Relaxed structures from a DFT study of the etch step (*N)2(*NH)SiF + HF(g) + H2O(g) → (*N)(*NH)SiF2 + *NH + H2O(g) (HF breaking the Si-N back bond (to *N), with H2O as the proton's relay) on amorphous Si3N4 with 4.3 F and 4.3 NH per nm²

They can include metastable forms, forms that only their symmetry keeps from distorting, and reference structures, such as a clean host or a free molecule. Many lattices were held, and may come from another functional. Learned potentials proposed many of the starting structures, and made any amorphous part.

A slab (6 F, 21 H, 41 N, 1 O and 31 Si atoms), relaxed in r2SCAN+rVV10 with the first 39 atoms held:
100
Lattice="10.7284 0 0 0.5929 10.8538 0 0 0 25" pbc="T T F"
H 2.188 4.547 6
H 5.754 2.33 6.18
H 10.494 4.261 6.169
H 3.997 7.335 6.398
H 6.981 8.052 6.418
H 3.483 2.948 6.589
H 6.258 10.457 6.727
H 5.228 4.859 6.786
Si 1.007 4.577 6.898
H 1.956 8.568 7.009
H 10.335 1.802 7.179
N 3.734 6.919 7.282
Si 5.192 1.868 7.478
N 3.711 2.662 7.536
N 8.811 6.255 7.483
H 2.967 10.382 7.474
N 5.474 0.144 7.553
H 8.732 0.884 7.606
H 11.187 8.916 7.608
N 0.959 6.191 7.706
Si 7.428 7.49 7.714
N 8.138 0.096 7.828
Si 4.791 5.75 7.882
Si 2.231 7.385 7.867
N 10.335 8.554 8.019
N 1.193 3.546 8.275
Si 10.277 6.88 8.401
N 3.258 10.443 8.433
Si 10.619 2.415 8.501
N 6.178 6.616 8.522
Si 6.697 0.455 8.707
N 6.376 2.136 8.839
Si 2.889 3.427 8.774
Si 9.291 9.658 8.783
Si 8.696 4.95 8.914
N 7.897 8.588 8.904
N 9.094 3.269 8.985
N 3.942 4.813 9.137
N 2.371 7.853 9.543
Si 2.267 0.796 9.619
N 0.543 1.14 9.564
Si 3.485 9.263 9.638
Si 7.495 3.032 9.819
N 9.796 5.959 9.792
N 7.269 4.739 9.883
N 3.082 2.269 9.999
N 4.981 8.637 10.025
Si 6.64 8.916 10.038
Si 6.42 6.199 10.211
N 7.104 10.53 10.344
N 9.642 10.519 10.315
Si 3.923 5.103 10.824
N 3.431 10.566 10.813
Si 10.524 0.255 10.891
Si 1.953 7.076 11.11
N 7.062 7.575 11.065
N 5.009 6.294 11.241
N 2.295 5.344 11.28
N 7.787 2.452 11.427
Si 10.017 5.755 11.461
Si 8.424 10.332 11.52
Si 3.667 2.455 11.617
N 4.645 3.808 11.63
Si 4.688 7.947 11.638
N 0.96 9.68 11.617
N 11.095 7.058 11.749
N 10.498 4.111 11.834
N 3.025 7.998 12.147
N 4.752 1.273 12.203
Si 9.419 2.747 12.239
N 10.483 1.362 12.258
Si 1.432 4.245 12.338
Si 4.39 10.705 12.274
Si 10.632 8.573 12.443
N 8.95 8.858 12.372
Si 6.464 1.739 12.498
H 5.019 4.093 12.528
N 8.705 6.02 12.534
Si 7.917 7.509 12.506
N 2.22 2.711 12.566
N 5.278 9.267 12.609
N 7.394 0.39 12.898
Si 2.129 9.363 12.857
Si 1.276 1.394 13.182
H 8.641 5.41 13.339
N 2.928 10.845 13.309
H 5.541 9.171 13.585
F 6.285 2.789 13.691
F 8.981 3.047 13.742
F 1.421 4.92 13.79
F 7.026 7.551 13.831
H 7.854 10.72 13.754
N 0.857 8.8 13.879
H 0.952 8.123 14.624
F 0.863 1.782 14.676
F 5.184 0.014 14.947
H 3.873 2.658 15.231
H 4.593 0.717 15.276
H 2.75 1.687 15.621
O 3.696 1.857 15.737

A slab (6 F, 21 H, 41 N, 1 O and 31 Si atoms), relaxed in r2SCAN+rVV10 with the first 39 atoms held:
100
Lattice="10.7284 0 0 0.5929 10.8538 0 0 0 25" pbc="T T F"
H 2.188 4.547 6
H 5.754 2.33 6.18
H 10.494 4.261 6.169
H 3.997 7.335 6.398
H 6.981 8.052 6.418
H 3.483 2.948 6.589
H 6.258 10.457 6.727
H 5.228 4.859 6.786
Si 1.007 4.577 6.898
H 1.956 8.568 7.009
H 10.335 1.802 7.179
N 3.734 6.919 7.282
Si 5.192 1.868 7.478
N 3.711 2.662 7.536
N 8.811 6.255 7.483
H 2.967 10.382 7.474
N 5.474 0.144 7.553
H 8.732 0.884 7.606
H 11.187 8.916 7.608
N 0.959 6.191 7.706
Si 7.428 7.49 7.714
N 8.138 0.096 7.828
Si 4.791 5.75 7.882
Si 2.231 7.385 7.867
N 10.335 8.554 8.019
N 1.193 3.546 8.275
Si 10.277 6.88 8.401
N 3.258 10.443 8.433
Si 10.619 2.415 8.501
N 6.178 6.616 8.522
Si 6.697 0.455 8.707
N 6.376 2.136 8.839
Si 2.889 3.427 8.774
Si 9.291 9.658 8.783
Si 8.696 4.95 8.914
N 7.897 8.588 8.904
N 9.094 3.269 8.985
N 3.942 4.813 9.137
N 2.371 7.853 9.543
N 0.527 1.112 9.524
Si 2.248 0.79 9.61
Si 3.474 9.26 9.635
N 9.796 5.953 9.789
Si 7.517 3.021 9.863
N 7.266 4.73 9.893
N 3.044 2.256 10.009
N 4.968 8.645 10.048
Si 6.635 8.917 10.04
Si 6.416 6.192 10.212
N 7.079 10.538 10.343
N 9.639 10.53 10.305
Si 3.928 5.097 10.827
N 3.356 10.546 10.817
Si 10.543 0.228 10.871
Si 1.942 7.1 11.108
N 7.057 7.571 11.054
N 5.011 6.288 11.249
N 2.319 5.389 11.298
N 8.102 2.533 11.438
Si 10.027 5.798 11.456
Si 8.395 10.415 11.491
Si 3.611 2.448 11.637
N 4.602 3.77 11.577
Si 4.661 7.933 11.65
N 11.076 7.099 11.717
N 0.914 9.67 11.652
N 10.613 4.21 11.866
Si 9.701 2.794 11.988
N 10.625 1.381 12.186
N 2.993 8.004 12.17
Si 4.24 10.64 12.302
N 4.503 1.219 12.38
H 5.119 3.985 12.417
Si 1.525 4.33 12.42
Si 10.559 8.582 12.437
N 8.884 8.909 12.368
N 8.727 6.062 12.541
Si 7.892 7.531 12.498
N 2.213 2.769 12.637
N 5.232 9.254 12.636
N 7.55 0.502 12.889
Si 2.043 9.322 12.916
Si 1.312 1.41 13.234
Si 7.47 2.165 13.178
F 6.552 3.482 13.264
H 8.616 5.439 13.328
H 4.615 1.512 13.367
N 2.841 10.781 13.381
F 9.045 2.896 13.616
H 5.461 9.106 13.613
H 8.101 10.778 13.72
F 1.468 5.053 13.841
F 7.004 7.539 13.83
N 0.757 8.741 13.903
H 0.84 8.017 14.604
F 0.774 1.789 14.679
F 7.24 1.923 14.807
O 4.541 2.228 15.076
H 5.457 2.187 15.389
H 3.985 1.897 15.787

A slab (6 F, 21 H, 41 N, 1 O and 31 Si atoms), relaxed in r2SCAN+rVV10 with the first 39 atoms held:
100
Lattice="10.7284 0 0 0.5929 10.8538 0 0 0 25" pbc="T T F"
H 2.188 4.547 6
H 5.754 2.33 6.18
H 10.494 4.261 6.169
H 3.997 7.335 6.398
H 6.981 8.052 6.418
H 3.483 2.948 6.589
H 6.258 10.457 6.727
H 5.228 4.859 6.786
Si 1.007 4.577 6.898
H 1.956 8.568 7.009
H 10.335 1.802 7.179
N 3.734 6.919 7.282
Si 5.192 1.868 7.478
N 3.711 2.662 7.536
N 8.811 6.255 7.483
H 2.967 10.382 7.474
N 5.474 0.144 7.553
H 8.732 0.884 7.606
H 11.187 8.916 7.608
N 0.959 6.191 7.706
Si 7.428 7.49 7.714
N 8.138 0.096 7.828
Si 4.791 5.75 7.882
Si 2.231 7.385 7.867
N 10.335 8.554 8.019
N 1.193 3.546 8.275
Si 10.277 6.88 8.401
N 3.258 10.443 8.433
Si 10.619 2.415 8.501
N 6.178 6.616 8.522
Si 6.697 0.455 8.707
N 6.376 2.136 8.839
Si 2.889 3.427 8.774
Si 9.291 9.658 8.783
Si 8.696 4.95 8.914
N 7.897 8.588 8.904
N 9.094 3.269 8.985
N 3.942 4.813 9.137
N 2.371 7.853 9.543
Si 2.267 0.799 9.617
N 0.543 1.14 9.561
Si 3.482 9.261 9.638
Si 7.495 3.033 9.817
N 9.795 5.961 9.791
N 7.269 4.739 9.882
N 3.086 2.268 10.001
N 4.979 8.639 10.023
Si 6.638 8.918 10.036
Si 6.419 6.199 10.211
N 7.104 10.531 10.343
N 9.642 10.515 10.313
Si 3.924 5.098 10.826
N 3.418 10.566 10.817
Si 10.523 0.256 10.888
Si 1.955 7.072 11.108
N 7.053 7.58 11.069
N 5.008 6.292 11.239
N 2.295 5.341 11.276
N 7.789 2.451 11.421
Si 10.018 5.756 11.459
Si 8.425 10.333 11.52
Si 3.663 2.456 11.627
N 4.642 3.806 11.638
Si 4.698 7.944 11.638
N 0.961 9.684 11.618
N 11.097 7.06 11.745
N 10.497 4.111 11.825
N 3.031 7.998 12.141
N 4.751 1.272 12.219
Si 9.418 2.75 12.232
N 10.477 1.362 12.251
Si 1.429 4.245 12.337
Si 4.395 10.704 12.255
Si 10.633 8.573 12.441
N 8.952 8.856 12.368
Si 6.471 1.745 12.499
H 4.998 4.09 12.546
N 8.707 6.022 12.532
Si 7.918 7.509 12.506
N 2.208 2.708 12.559
N 5.273 9.272 12.609
Si 2.132 9.355 12.85
N 7.393 0.389 12.894
Si 1.261 1.405 13.185
H 8.636 5.408 13.334
N 2.933 10.843 13.323
H 5.646 9.209 13.553
F 6.304 2.796 13.684
F 8.984 3.051 13.735
F 1.406 4.93 13.782
F 7.022 7.551 13.826
H 7.859 10.729 13.758
N 0.864 8.794 13.877
H 0.96 8.113 14.618
F 0.834 1.758 14.673
H 2.847 0.071 15.129
F 6.195 10.441 15.098
H 5.343 10.672 15.535
O 3.354 0.054 15.975
H 3.164 0.888 16.417

A slab (6 F, 21 H, 41 N, 1 O and 31 Si atoms), relaxed in r2SCAN+rVV10 with the first 39 atoms held:
100
Lattice="10.7284 0 0 0.5929 10.8538 0 0 0 25" pbc="T T F"
H 2.188 4.547 6
H 5.754 2.33 6.18
H 10.494 4.261 6.169
H 3.997 7.335 6.398
H 6.981 8.052 6.418
H 3.483 2.948 6.589
H 6.258 10.457 6.727
H 5.228 4.859 6.786
Si 1.007 4.577 6.898
H 1.956 8.568 7.009
H 10.335 1.802 7.179
N 3.734 6.919 7.282
Si 5.192 1.868 7.478
N 3.711 2.662 7.536
N 8.811 6.255 7.483
H 2.967 10.382 7.474
N 5.474 0.144 7.553
H 8.732 0.884 7.606
H 11.187 8.916 7.608
N 0.959 6.191 7.706
Si 7.428 7.49 7.714
N 8.138 0.096 7.828
Si 4.791 5.75 7.882
Si 2.231 7.385 7.867
N 10.335 8.554 8.019
N 1.193 3.546 8.275
Si 10.277 6.88 8.401
N 3.258 10.443 8.433
Si 10.619 2.415 8.501
N 6.178 6.616 8.522
Si 6.697 0.455 8.707
N 6.376 2.136 8.839
Si 2.889 3.427 8.774
Si 9.291 9.658 8.783
Si 8.696 4.95 8.914
N 7.897 8.588 8.904
N 9.094 3.269 8.985
N 3.942 4.813 9.137
N 2.371 7.853 9.543
Si 2.263 0.8 9.617
N 0.539 1.137 9.564
Si 3.48 9.265 9.64
Si 7.495 3.034 9.815
N 9.797 5.957 9.79
N 7.268 4.739 9.881
N 3.084 2.27 10.002
N 4.982 8.65 10.035
Si 6.643 8.915 10.038
Si 6.418 6.198 10.209
N 7.106 10.529 10.35
N 9.647 10.5 10.322
Si 3.922 5.101 10.828
N 3.419 10.569 10.809
Si 10.528 0.249 10.903
Si 1.947 7.076 11.109
N 7.074 7.571 11.058
N 5.006 6.302 11.232
N 2.292 5.344 11.278
N 7.785 2.452 11.42
Si 10.022 5.75 11.455
Si 8.426 10.326 11.525
Si 3.658 2.459 11.63
Si 4.668 7.951 11.634
N 0.959 9.68 11.647
N 4.64 3.811 11.651
N 11.088 7.06 11.745
N 10.5 4.11 11.832
N 3.015 7.998 12.138
N 4.747 1.267 12.213
Si 9.424 2.745 12.235
N 10.48 1.361 12.259
Si 1.433 4.244 12.345
Si 4.371 10.702 12.265
N 8.943 8.858 12.404
Si 6.46 1.752 12.484
N 8.704 6.009 12.528
Si 7.922 7.5 12.496
Si 10.633 8.568 12.461
N 2.211 2.709 12.571
H 4.919 4.129 12.577
N 5.267 9.262 12.635
N 7.384 0.395 12.893
Si 2.131 9.351 12.894
Si 1.274 1.395 13.212
H 8.689 5.415 13.348
N 2.931 10.842 13.318
H 5.289 9.075 13.637
F 6.299 2.78 13.698
F 8.969 3.057 13.733
F 1.41 4.936 13.788
F 7.012 7.48 13.831
H 7.953 10.75 13.771
N 0.854 8.775 13.9
H 5.781 5.954 14.317
O 4.86 5.666 14.403
H 0.975 8.099 14.642
F 0.8 1.786 14.671
H 4.116 7.062 14.806
F 3.852 7.956 15.023
H 4.855 5.003 15.104

A slab (6 F, 21 H, 41 N, 1 O and 31 Si atoms), relaxed in r2SCAN+rVV10 with the first 39 atoms held:
100
Lattice="10.7284 0 0 0.5929 10.8538 0 0 0 25" pbc="T T F"
H 2.188 4.547 6
H 5.754 2.33 6.18
H 10.494 4.261 6.169
H 3.997 7.335 6.398
H 6.981 8.052 6.418
H 3.483 2.948 6.589
H 6.258 10.457 6.727
H 5.228 4.859 6.786
Si 1.007 4.577 6.898
H 1.956 8.568 7.009
H 10.335 1.802 7.179
N 3.734 6.919 7.282
Si 5.192 1.868 7.478
N 3.711 2.662 7.536
N 8.811 6.255 7.483
H 2.967 10.382 7.474
N 5.474 0.144 7.553
H 8.732 0.884 7.606
H 11.187 8.916 7.608
N 0.959 6.191 7.706
Si 7.428 7.49 7.714
N 8.138 0.096 7.828
Si 4.791 5.75 7.882
Si 2.231 7.385 7.867
N 10.335 8.554 8.019
N 1.193 3.546 8.275
Si 10.277 6.88 8.401
N 3.258 10.443 8.433
Si 10.619 2.415 8.501
N 6.178 6.616 8.522
Si 6.697 0.455 8.707
N 6.376 2.136 8.839
Si 2.889 3.427 8.774
Si 9.291 9.658 8.783
Si 8.696 4.95 8.914
N 7.897 8.588 8.904
N 9.094 3.269 8.985
N 3.942 4.813 9.137
N 2.371 7.853 9.543
Si 2.267 0.8 9.616
N 0.543 1.136 9.559
Si 3.48 9.263 9.637
Si 7.494 3.036 9.812
N 9.799 5.958 9.79
N 7.265 4.739 9.875
N 3.086 2.27 10.002
N 4.979 8.642 10.027
Si 6.639 8.917 10.035
Si 6.42 6.2 10.213
N 7.104 10.532 10.347
N 9.643 10.51 10.313
Si 3.92 5.102 10.826
N 3.427 10.568 10.808
Si 10.53 0.242 10.889
Si 1.946 7.08 11.119
N 7.055 7.583 11.066
N 5.007 6.295 11.24
N 2.293 5.345 11.284
N 7.788 2.456 11.42
Si 10.009 5.756 11.457
Si 8.428 10.319 11.517
Si 3.657 2.461 11.63
N 4.644 3.808 11.638
Si 4.687 7.947 11.634
N 0.961 9.666 11.614
N 10.492 4.111 11.84
N 11.089 7.053 11.765
N 3.027 8.002 12.15
N 4.751 1.275 12.221
N 10.486 1.355 12.246
Si 9.431 2.737 12.215
Si 1.429 4.248 12.348
Si 4.375 10.711 12.263
N 8.946 8.856 12.381
Si 6.468 1.746 12.482
H 4.984 4.099 12.549
N 8.656 5.987 12.485
Si 7.917 7.502 12.505
Si 10.63 8.57 12.469
N 2.209 2.713 12.566
N 5.273 9.278 12.613
N 7.384 0.385 12.887
Si 2.127 9.369 12.866
Si 1.274 1.4 13.204
N 2.933 10.85 13.31
H 8.731 5.499 13.37
H 5.528 9.13 13.583
F 6.326 2.782 13.695
F 8.993 2.991 13.745
F 1.396 4.928 13.793
F 6.997 7.525 13.818
H 8.004 10.761 13.776
N 0.86 8.826 13.887
F 0.791 1.792 14.661
H 0.884 8.193 14.674
F 9.611 7.158 15.104
H 8.684 4.157 15.199
H 9.17 6.341 15.349
H 7.426 5.002 15.481
O 8.384 4.994 15.584

A slab (6 F, 21 H, 41 N, 1 O and 31 Si atoms), relaxed in r2SCAN+rVV10 with the first 39 atoms held:
100
Lattice="10.7284 0 0 0.5929 10.8538 0 0 0 25" pbc="T T F"
H 2.188 4.547 6
H 5.754 2.33 6.18
H 10.494 4.261 6.169
H 3.997 7.335 6.398
H 6.981 8.052 6.418
H 3.483 2.948 6.589
H 6.258 10.457 6.727
H 5.228 4.859 6.786
Si 1.007 4.577 6.898
H 1.956 8.568 7.009
H 10.335 1.802 7.179
N 3.734 6.919 7.282
Si 5.192 1.868 7.478
N 3.711 2.662 7.536
N 8.811 6.255 7.483
H 2.967 10.382 7.474
N 5.474 0.144 7.553
H 8.732 0.884 7.606
H 11.187 8.916 7.608
N 0.959 6.191 7.706
Si 7.428 7.49 7.714
N 8.138 0.096 7.828
Si 4.791 5.75 7.882
Si 2.231 7.385 7.867
N 10.335 8.554 8.019
N 1.193 3.546 8.275
Si 10.277 6.88 8.401
N 3.258 10.443 8.433
Si 10.619 2.415 8.501
N 6.178 6.616 8.522
Si 6.697 0.455 8.707
N 6.376 2.136 8.839
Si 2.889 3.427 8.774
Si 9.291 9.658 8.783
Si 8.696 4.95 8.914
N 7.897 8.588 8.904
N 9.094 3.269 8.985
N 3.942 4.813 9.137
N 2.371 7.853 9.543
Si 2.267 0.799 9.617
N 0.543 1.139 9.561
Si 3.482 9.261 9.638
Si 7.495 3.032 9.817
N 9.795 5.961 9.792
N 7.269 4.739 9.883
N 3.086 2.268 10.001
N 4.979 8.639 10.023
Si 6.639 8.918 10.036
Si 6.42 6.199 10.211
N 7.103 10.532 10.343
N 9.641 10.515 10.314
Si 3.924 5.099 10.826
N 3.419 10.566 10.816
Si 10.522 0.256 10.888
Si 1.955 7.072 11.108
N 7.052 7.58 11.069
N 5.008 6.292 11.239
N 2.295 5.342 11.277
N 7.789 2.45 11.422
Si 10.018 5.756 11.459
Si 8.424 10.333 11.52
Si 3.663 2.457 11.627
N 4.642 3.806 11.639
Si 4.698 7.944 11.638
N 0.961 9.683 11.616
N 11.097 7.06 11.745
N 10.497 4.111 11.825
N 3.031 7.997 12.141
N 4.751 1.273 12.216
Si 9.418 2.75 12.231
N 10.477 1.362 12.25
Si 1.429 4.245 12.337
Si 4.396 10.704 12.256
Si 10.633 8.573 12.441
N 8.951 8.857 12.37
Si 6.47 1.745 12.5
H 4.998 4.09 12.547
N 8.707 6.022 12.532
Si 7.918 7.509 12.506
N 2.208 2.708 12.56
N 5.274 9.272 12.608
Si 2.131 9.355 12.847
N 7.392 0.389 12.896
Si 1.261 1.404 13.184
H 8.635 5.407 13.333
N 2.933 10.842 13.322
H 5.64 9.208 13.554
F 6.305 2.797 13.683
F 8.986 3.051 13.735
F 1.407 4.928 13.782
F 7.022 7.551 13.826
H 7.856 10.726 13.757
N 0.864 8.795 13.876
H 0.961 8.115 14.618
F 0.833 1.755 14.672
H 2.813 0.053 15.125
F 6.146 10.488 15.083
H 5.294 10.694 15.534
O 3.307 0.034 15.98
H 3.096 0.859 16.428

A slab (6 F, 19 H, 41 N and 31 Si atoms), relaxed in r2SCAN+rVV10 with the first 39 atoms held:
97
Lattice="10.7284 0 0 0.5929 10.8538 0 0 0 25" pbc="T T F"
H 2.188 4.547 6
H 5.754 2.33 6.18
H 10.494 4.261 6.169
H 3.997 7.335 6.398
H 6.981 8.052 6.418
H 3.483 2.948 6.589
H 6.258 10.457 6.727
H 5.228 4.859 6.786
Si 1.007 4.577 6.898
H 1.956 8.568 7.009
H 10.335 1.802 7.179
N 3.734 6.919 7.282
Si 5.192 1.868 7.478
N 3.711 2.662 7.536
N 8.811 6.255 7.483
H 2.967 10.382 7.474
N 5.474 0.144 7.553
H 8.732 0.884 7.606
H 11.187 8.916 7.608
N 0.959 6.191 7.706
Si 7.428 7.49 7.714
N 8.138 0.096 7.828
Si 4.791 5.75 7.882
Si 2.231 7.385 7.867
N 10.335 8.554 8.019
N 1.193 3.546 8.275
Si 10.277 6.88 8.401
N 3.258 10.443 8.433
Si 10.619 2.415 8.501
N 6.178 6.616 8.522
Si 6.697 0.455 8.707
N 6.376 2.136 8.839
Si 2.889 3.427 8.774
Si 9.291 9.658 8.783
Si 8.696 4.95 8.914
N 7.897 8.588 8.904
N 9.094 3.269 8.985
N 3.942 4.813 9.137
N 2.371 7.853 9.543
Si 2.239 0.791 9.619
N 0.52 1.134 9.565
Si 3.465 9.257 9.636
Si 7.529 3.034 9.786
N 9.796 5.946 9.788
N 7.251 4.733 9.859
N 3.074 2.25 10.014
Si 6.623 8.907 10.033
N 4.957 8.633 10.052
Si 6.416 6.19 10.208
N 7.048 10.534 10.34
N 9.6 10.558 10.325
Si 3.946 5.056 10.838
N 3.342 10.538 10.817
Si 10.503 0.256 10.91
Si 1.95 7.058 11.101
N 7.046 7.569 11.056
N 8.093 2.558 11.338
N 2.329 5.336 11.294
N 5.014 6.263 11.254
Si 10.032 5.75 11.456
Si 8.344 10.397 11.508
N 4.657 3.733 11.62
Si 4.655 7.911 11.648
N 0.903 9.662 11.626
Si 3.639 2.413 11.657
N 11.086 7.06 11.707
N 10.589 4.153 11.864
H 7.367 2.589 12.045
Si 9.569 2.793 12.226
N 2.986 7.979 12.162
N 10.527 1.355 12.279
N 8.896 8.897 12.346
Si 4.196 10.596 12.309
N 4.536 1.149 12.371
Si 1.497 4.266 12.396
Si 10.562 8.554 12.4
H 5.102 3.991 12.494
N 8.718 6.04 12.526
Si 7.898 7.52 12.496
N 2.215 2.7 12.615
N 5.205 9.228 12.655
N 7.273 0.392 12.927
Si 2.022 9.298 12.9
Si 1.269 1.381 13.258
H 8.659 5.443 13.343
Si 5.851 1.157 13.437
N 2.814 10.759 13.373
H 5.389 9.066 13.64
H 7.825 0.084 13.725
F 9.013 3.057 13.704
F 6.153 2.678 13.813
F 1.502 4.974 13.826
F 7.01 7.534 13.824
N 0.739 8.718 13.879
H 0.817 8.001 14.587
F 0.799 1.788 14.712
F 5.43 0.475 14.805

A slab (6 F, 19 H, 41 N and 31 Si atoms), relaxed in r2SCAN+rVV10 with the first 39 atoms held:
97
Lattice="10.7284 0 0 0.5929 10.8538 0 0 0 25" pbc="T T F"
H 2.188 4.547 6
H 5.754 2.33 6.18
H 10.494 4.26 6.169
H 3.997 7.335 6.398
H 6.981 8.052 6.418
H 3.483 2.948 6.589
H 6.258 10.457 6.727
H 5.228 4.858 6.786
Si 1.007 4.578 6.898
H 1.956 8.568 7.009
H 10.335 1.802 7.178
N 3.734 6.919 7.282
Si 5.192 1.868 7.478
N 3.711 2.662 7.536
N 8.811 6.255 7.483
H 2.967 10.382 7.474
N 5.474 0.144 7.553
H 8.732 0.884 7.606
H 11.187 8.916 7.608
N 0.959 6.191 7.706
Si 7.428 7.49 7.714
N 8.138 0.096 7.828
Si 4.791 5.75 7.882
Si 2.231 7.385 7.867
N 10.335 8.554 8.019
N 1.193 3.546 8.276
Si 10.277 6.88 8.401
N 3.258 10.443 8.433
Si 10.619 2.415 8.501
N 6.178 6.616 8.522
Si 6.696 0.455 8.708
N 6.376 2.136 8.84
Si 2.89 3.427 8.774
Si 9.291 9.658 8.783
Si 8.696 4.95 8.914
N 7.897 8.588 8.904
N 9.094 3.269 8.985
N 3.942 4.813 9.137
N 2.371 7.853 9.543
Si 2.239 0.791 9.619
N 0.52 1.134 9.565
Si 3.466 9.256 9.635
Si 7.529 3.034 9.786
N 9.795 5.946 9.788
N 7.251 4.733 9.859
N 3.074 2.25 10.013
Si 6.624 8.907 10.033
N 4.958 8.633 10.052
Si 6.416 6.19 10.208
N 7.048 10.534 10.341
N 9.6 10.558 10.325
Si 3.947 5.057 10.838
N 3.342 10.537 10.817
Si 10.503 0.257 10.911
Si 1.95 7.058 11.101
N 7.048 7.569 11.056
N 8.094 2.559 11.338
N 2.329 5.337 11.294
N 5.015 6.264 11.254
Si 10.031 5.751 11.456
Si 8.344 10.398 11.508
N 4.658 3.734 11.62
Si 4.655 7.911 11.648
N 0.903 9.663 11.627
Si 3.639 2.414 11.656
N 11.086 7.06 11.707
N 10.589 4.154 11.866
H 7.368 2.59 12.046
Si 9.57 2.794 12.227
N 2.986 7.979 12.162
N 10.527 1.356 12.279
N 8.896 8.898 12.347
Si 4.196 10.596 12.308
N 4.536 1.149 12.371
Si 1.498 4.267 12.396
Si 10.562 8.554 12.401
H 5.103 3.992 12.494
N 8.717 6.04 12.526
Si 7.898 7.52 12.496
N 2.215 2.7 12.614
N 5.207 9.229 12.654
N 7.274 0.394 12.926
Si 2.022 9.299 12.9
Si 1.27 1.382 13.258
H 8.659 5.443 13.343
Si 5.851 1.158 13.436
N 2.814 10.759 13.373
H 5.391 9.067 13.64
H 7.829 0.09 13.723
F 9.014 3.058 13.705
F 6.152 2.679 13.812
F 1.504 4.974 13.827
F 7.013 7.536 13.826
N 0.74 8.716 13.879
H 0.821 7.993 14.58
F 0.801 1.788 14.713
F 5.432 0.476 14.805

A slab (6 F, 19 H, 41 N and 31 Si atoms), relaxed in r2SCAN+rVV10 with the first 39 atoms held:
97
Lattice="10.7284 0 0 0.5929 10.8538 0 0 0 25" pbc="T T F"
H 2.188 4.547 6
H 5.754 2.33 6.18
H 10.494 4.261 6.169
H 3.997 7.335 6.398
H 6.981 8.052 6.418
H 3.483 2.948 6.589
H 6.258 10.457 6.727
H 5.228 4.859 6.786
Si 1.007 4.577 6.898
H 1.956 8.568 7.009
H 10.335 1.802 7.179
N 3.734 6.919 7.282
Si 5.192 1.868 7.478
N 3.711 2.662 7.536
N 8.811 6.255 7.483
H 2.967 10.382 7.474
N 5.474 0.144 7.553
H 8.732 0.884 7.606
H 11.187 8.916 7.608
N 0.959 6.191 7.706
Si 7.428 7.49 7.714
N 8.138 0.096 7.828
Si 4.791 5.75 7.882
Si 2.231 7.385 7.867
N 10.335 8.554 8.019
N 1.193 3.546 8.275
Si 10.277 6.88 8.401
N 3.258 10.443 8.433
Si 10.619 2.415 8.501
N 6.178 6.616 8.522
Si 6.697 0.455 8.707
N 6.376 2.136 8.839
Si 2.889 3.427 8.774
Si 9.291 9.658 8.783
Si 8.696 4.95 8.914
N 7.897 8.588 8.904
N 9.094 3.269 8.985
N 3.942 4.813 9.137
N 2.371 7.853 9.543
N 0.526 1.111 9.523
Si 2.245 0.79 9.609
Si 3.474 9.26 9.636
N 9.797 5.952 9.79
Si 7.52 3.02 9.862
N 7.265 4.73 9.892
N 3.036 2.257 10.013
Si 6.636 8.916 10.04
N 4.968 8.648 10.05
Si 6.417 6.191 10.213
N 7.08 10.538 10.34
N 9.64 10.529 10.304
Si 3.926 5.098 10.826
N 3.357 10.549 10.817
Si 10.544 0.226 10.871
Si 1.941 7.101 11.11
N 7.054 7.572 11.055
N 5.011 6.286 11.249
N 2.317 5.387 11.298
N 8.107 2.532 11.434
Si 10.026 5.797 11.458
Si 8.396 10.417 11.49
Si 3.603 2.453 11.637
N 4.597 3.769 11.575
N 11.076 7.098 11.718
Si 4.663 7.931 11.652
N 0.916 9.667 11.651
N 10.612 4.208 11.875
Si 9.699 2.791 11.995
N 10.63 1.381 12.182
N 2.994 8.005 12.171
Si 4.233 10.629 12.306
N 4.504 1.21 12.357
H 5.157 3.984 12.386
Si 1.524 4.332 12.426
Si 10.556 8.583 12.438
N 8.882 8.91 12.364
N 8.725 6.063 12.54
Si 7.891 7.532 12.499
N 5.232 9.251 12.643
N 2.218 2.769 12.651
N 7.546 0.509 12.881
Si 2.04 9.319 12.92
Si 1.306 1.407 13.242
Si 7.462 2.174 13.183
F 6.572 3.523 13.221
H 4.793 1.477 13.296
H 8.61 5.44 13.327
N 2.84 10.78 13.382
F 9.04 2.882 13.624
H 5.451 9.095 13.622
H 8.088 10.789 13.715
F 1.477 5.057 13.845
F 7.002 7.539 13.829
N 0.752 8.745 13.903
H 0.823 8.043 14.626
F 0.754 1.789 14.676
F 7.143 1.932 14.768
